First-principles data

Mg2TiSnO6 (space group R3) | PBEsol | polycrystalline shear wave velocity 4.087 km s⁻¹ | θD from elastic constants 614.2 K